First-principles data

| crystal | space group | method | result |
|---|---|---|---|
| K3Pr2DyTe6 | C2/m | r2SCAN+rVV10 | volume 36.5 Å^3/atom |
| Ni13Ir3 | Amm2 | r2SCAN meta-GGA | average Bader volume of Ni 10.4 Å^3; average Bader volume of Ir 15.7 Å^3 |
| V2CrFe | Fm-3m | r2SCAN meta-GGA | vanadium 3d density of states at the Fermi energy per eV per vanadium atom 0.57; chromium 3d density of states at the Fermi energy per eV per chromium atom 0.30; iron 3d density of states at the Fermi energy per eV per iron atom 0.32 |
| YFeAl | Amm2 | r2SCAN meta-GGA | volume 18.7 Å^3/atom |